Q: What does GFN1-xTB (tight binding) give for C (Cmcm)?
A: The energy relative to the C2/m phase is 80.99 meV per atom.